DFT results

Calculations on Au2SnSe2Te [Cmc21] (at 0.5 GPa) with DFT (PBEsol) yield a lattice constant a of 12.66 Å, a lattice constant b of 7.389 Å, a lattice constant c of 7.128 Å, a density of 7.949 g/cm³, a mean distance to the nearest neighbour of 2.552 Å and a mean distance from the Au site to its 4 nearest neighbours of 2.618 Å.
With r2SCAN meta-GGA, we obtain for Ta2Nb2CN3 [Cm] (-2% uniaxial strain along [100]) a lattice constant a of 11.98 Å, a lattice constant b of 3.009 Å, a lattice constant c of 5.183 Å, a density of 11.73 g/cm³, a mean distance to the nearest neighbour of 2.176 Å and a shortest distance from Ta to its first shell of neighbours of 2.165 Å.
Calculations on Ti2Ag5 [R-3m] with r2SCAN meta-GGA yield a lattice constant a of 2.924 Å, a lattice constant c of 49.14 Å, a density of 8.696 g/cm³, a mean distance to the nearest neighbour of 2.860 Å, a shortest distance from Ti to its first shell of neighbours of 2.761 Å and a longest distance from Ti to its first shell of neighbours of 2.924 Å.
Calculations on Ca2IrNi3P4 [P-4m2] (at 16 GPa) with r2SCAN meta-GGA yield a lattice constant a of 3.824 Å, a lattice constant c of 9.145 Å, a density of 7.106 g/cm³, a mean distance to the nearest neighbour of 2.353 Å, a shortest distance from P to its first shell of neighbours of 2.169 Å and a longest distance from P to its first shell of neighbours of 2.320 Å.
Calculations on TiMoTaO6 [P-31c] with r2SCAN meta-GGA yield a lattice constant a of 5.130 Å, a lattice constant c of 8.902 Å, a density of 6.888 g/cm³, a mean distance to the nearest neighbour of 1.991 Å, a shortest distance from Ta to its first shell of neighbours of 1.990 Å and a longest distance from Ta to its first shell of neighbours of 1.990 Å.
Calculations on Nb4Mo2Si3Ge [Amm2] with r2SCAN meta-GGA yield a lattice constant a of 3.546 Å, a lattice constant b of 9.366 Å, a lattice constant c of 9.361 Å, a density of 7.696 g/cm³ and a mean distance to the nearest neighbour of 2.525 Å.
With r2SCAN meta-GGA, we obtain for Rb2AgBiBr6 [Fm-3m] (-2% uniaxial strain along [111]) a lattice constant a of 11.26 Å, a density of 4.499 g/cm³, a mean distance to the nearest neighbour of 3.022 Å, a shortest distance from Ag to its first shell of neighbours of 2.787 Å, a longest distance from Ag to its first shell of neighbours of 2.787 Å and a mean transverse strain of 0.772 %.
With r2SCAN meta-GGA, we obtain for Fe7Ga3 [C2/m] a lattice constant a of 13.24 Å, a lattice constant b of 3.655 Å, a lattice constant c of 5.200 Å, a density of 8.096 g/cm³, a mean distance to the nearest neighbour of 2.549 Å and a β of the conventional cell of 102.1 °.
With HSE06 hybrid DFT, we obtain for SrRuFeO6 [P-31c] (-1.5% biaxial strain in the (0001) plane) a lattice constant a of 4.919 Å, a lattice constant c of 11.01 Å, a density of 4.902 g/cm³, a mean distance to the nearest neighbour of 1.916 Å, a shortest distance from Ru to its first shell of neighbours of 1.921 Å and a longest distance from Ru to its first shell of neighbours of 1.921 Å.
Calculations on Mg2Zn2CdSe4Te [Cm] (Cm order with 47% unlike pairs) with r2SCAN meta-GGA yield a lattice constant a of 34.68 Å, a lattice constant b of 4.209 Å, a lattice constant c of 7.308 Å, a density of 4.589 g/cm³, a mean distance to the nearest neighbour of 2.535 Å and a β of the conventional cell of 93.96 °.
Calculations on Ga2Te2S3 [C2/m] with HSE06+D3 yield a lattice constant a of 13.17 Å, a lattice constant b of 3.722 Å, a lattice constant c of 9.350 Å, a density of 4.394 g/cm³, a mean distance to the nearest neighbour of 2.448 Å and a β of the conventional cell of 126.0 °.
With r2SCAN meta-GGA, we obtain for Mo3Pt5 [Pmm2] a lattice constant a of 3.948 Å, a lattice constant b of 5.500 Å, a lattice constant c of 5.643 Å, a density of 17.12 g/cm³, a mean distance to the nearest neighbour of 2.665 Å and a shortest distance from Pt to its first shell of neighbours of 2.694 Å.
With r2SCAN+D3(BJ), we obtain for C10H10Cl2CdN6O2 [P-1] (at 2 GPa) a lattice constant a of 3.596 Å, a lattice constant b of 6.208 Å, a lattice constant c of 14.03 Å, a density of 2.356 g/cm³, a mean distance to the nearest neighbour of 1.271 Å and a shortest distance from Cd to its first shell of neighbours of 2.385 Å.
In experiments on unstrained Mg2TiO4 (inverse spinel, Fd-3m), the density is 3.55 g/cm³. Calculations on Mg2TiO4 [Imma] (-1.6% biaxial strain in the (010) plane) with HSE06 hybrid DFT yield a lattice constant a of 5.778 Å, a lattice constant b of 12.17 Å, a lattice constant c of 8.313 Å, a density of 3.648 g/cm³, a mean distance to the nearest neighbour of 1.888 Å and a shortest distance from Ti to its first shell of neighbours of 1.794 Å.
Calculations on SeOH2 [Pca21] (at 4.5 GPa) with HSE06+D3 yield a lattice constant a of 4.090 Å, a lattice constant b of 6.671 Å, a lattice constant c of 6.113 Å, a density of 3.863 g/cm³, a mean distance to the nearest neighbour of 1.235 Å and a shortest distance from Se to its first shell of neighbours of 1.481 Å.
Calculations on ZrTi6Sn4 [R-3m] (+2% biaxial strain in the (0001) plane) with r2SCAN meta-GGA yield a lattice constant a of 5.819 Å, a lattice constant c of 22.34 Å, a density of 6.487 g/cm³, a mean distance to the nearest neighbour of 2.834 Å, a shortest distance from Ti to its first shell of neighbours of 2.822 Å and a longest distance from Ti to its first shell of neighbours of 3.124 Å.
With r2SCAN meta-GGA, we obtain for ordered InAs0.2Sb0.8 [R-3m] a lattice constant a of 4.222 Å, a lattice constant c of 52.79 Å, a density of 6.946 g/cm³, a mean distance to the nearest neighbour of 2.977 Å, a shortest distance from Sb to its first shell of neighbours of 3.005 Å and a longest distance from Sb to its first shell of neighbours of 3.075 Å.
Calculations on CoNiCu4Al4 [Cm] (+0.5% uniaxial strain along [001]) with r2SCAN meta-GGA yield a lattice constant a of 11.59 Å, a lattice constant b of 4.006 Å, a lattice constant c of 6.702 Å, a density of 6.140 g/cm³, a mean distance to the nearest neighbour of 2.403 Å and a shortest distance from Co to its first shell of neighbours of 2.414 Å.
With DFT (PBEsol), we obtain for TaCo4Au [F-43m] (no spin) a lattice constant a of 6.609 Å, a density of 14.12 g/cm³ and a mean distance to the nearest neighbour of 2.467 Å.
Calculations on MgAs4O8 [P-1] with r2SCAN+D3(BJ) yield a lattice constant a of 5.695 Å, a lattice constant b of 5.911 Å, a lattice constant c of 6.772 Å, a density of 4.259 g/cm³ and a mean distance to the nearest neighbour of 1.839 Å.
Calculations on Mn4P3 [C2/m] (at 3 GPa) with r2SCAN meta-GGA yield a lattice constant a of 12.79 Å, a lattice constant b of 3.201 Å, a lattice constant c of 8.631 Å, a density of 5.981 g/cm³, a mean distance to the nearest neighbour of 2.272 Å and a shortest distance from Mn to its first shell of neighbours of 2.237 Å.
Calculations on W3Ti2Si2C7 [R3m] (at 1.5 GPa) with r2SCAN meta-GGA yield a lattice constant a of 3.190 Å, a lattice constant c of 57.89 Å, a density of 7.688 g/cm³, a mean distance to the nearest neighbour of 1.963 Å, a shortest distance from W to its first shell of neighbours of 1.980 Å and a longest distance from W to its first shell of neighbours of 2.085 Å.
With rev-vdW-DF2, we obtain for Hf2VSe6 [C2/m] a lattice constant a of 16.24 Å, a lattice constant b of 3.617 Å, a lattice constant c of 7.652 Å, a density of 6.811 g/cm³, a mean distance to the nearest neighbour of 2.594 Å and a β of the conventional cell of 107.0 °.
With HSE06 hybrid DFT, we obtain for CoAl2SO8 [Cmmm] a lattice constant a of 5.864 Å, a lattice constant b of 6.231 Å, a lattice constant c of 5.480 Å, a density of 4.527 g/cm³, a mean distance to the nearest neighbour of 1.710 Å and a shortest distance from Al to its first shell of neighbours of 1.806 Å.